We ran GGA-PBE on B2 rhodium aluminide (at 3 GPa) and found that its average volume per atom is 13.4 Å^3/atom.
When orthorhombic MnFePtNi [Pmmm] is calculated with PET-OMat-S (machine-learned potential) (remark: not the ground state), the average volume per atom is 11.9 Å^3/atom.